Simulation summary

Q: What does PET-OMat-S (machine-learned potential) give for LaRuCoSi₂ (I4̄m2)?
A: The bulk modulus K is 121 GPa.

Task: estimate the HSE06 hybrid DFT result for Ta₂Co₃Cu (R3̄m).
Answer: bulk modulus K 246 GPa

Q: What does MACE-MPA-0 (machine-learned potential) give for V₂Ir₃Zn (P4/mmm)?
A: The bulk modulus K is 237 GPa.

Q: What does PET-OMat-S (machine-learned potential) give for Ti₂ZrMoC₄ (C2/m)?
A: The bulk modulus K is 258 GPa.

Q: What does r2SCAN meta-GGA give for PbCoF₄ (C2/m)?
A: The bulk modulus K is 47 GPa.

Task: estimate the DFT-LDA result for TlAuCdS₂ (P2/c).
Answer: bulk modulus K 38 GPa

Q: What does DFT (PBEsol) give for CaSiSeO₆ (P312)?
A: The bulk modulus K is 134 GPa.

Task: estimate the MACE-MPA-0 (machine-learned potential) result for W₃Ir (Pm3̄n).
Answer: bulk modulus K 402 GPa

Task: estimate the DFT (PBEsol) result for dolomite-type Mg₀.₅Cd₀.₅CO₃.
Answer: bulk modulus K 110 GPa

Task: estimate the DFT (PBEsol) result for BaAg2Ge3 (P6/mmm).
Answer: bulk modulus K 67 GPa

Q: What does DFT (PBEsol) give for BaSrPb2S4 (P2/m) (on the lattice of BaSrPb2Se4)?
A: The bulk modulus K is 33 GPa.

Task: estimate the DFT (PBEsol) result for Mg₄IrPtAl₂ (P6̄m2).
Answer: bulk modulus K 99 GPa

Q: What does DFT (PBEsol) give for CdMg₅S₅Se (P3m1)?
A: The bulk modulus K is 57 GPa.

Q: What does r2SCAN meta-GGA give for Ni₃AuC (Pm3̄m) (using the Ni₃AuO cell parameters)?
A: The bulk modulus K is 204 GPa.

Task: estimate the r2SCAN meta-GGA result for Cs2PdTeO6 (P-3m1).
Answer: bulk modulus K 37 GPa

Q: What does SevenNet-l3i5+D3(BJ) (machine-learned potential) give for CaSnAs₂O₈ (C2/m)?
A: The bulk modulus K is 57 GPa.

Q: What does PET-MAD-S 1.6 (machine-learned potential) give for AlBP₂ (R3m) (using the AlBAs₂ cell parameters)?
A: The bulk modulus K is 62 GPa.

Q: What does SevenNet-l3i5 (machine-learned potential) give for Sc₃RhRu₂Ge₃ (Amm2)?
A: The bulk modulus K is 139 GPa.

Task: estimate the EAM (force field) result for FeCoPtAu₅ (Pmm2).
Answer: bulk modulus K 184 GPa

Task: estimate the MACE-MPA-0 (machine-learned potential) result for LiMgNiPb (F-43m).
Answer: bulk modulus K 60 GPa

Task: estimate the PET-OMAD-S (machine-learned potential) result for MgTiCl₆ (P3).
Answer: bulk modulus K 13 GPa

Task: estimate the r2SCAN meta-GGA result for copper aluminum ditelluride (P4₂/m).
Answer: bulk modulus K 10 GPa

Task: estimate the PET-OMAD-S (machine-learned potential) result for MgAg₂SnS₄ (I222).
Answer: bulk modulus K 30 GPa

Q: What does DFT (PBEsol) give for USnS (P4/nmm)?
A: The bulk modulus K is 92 GPa.